zinc-blende lithium fluoride was studied in DFT (PBEsol), where its ΔE relative to the B1 phase equals 34.85 meV per atom.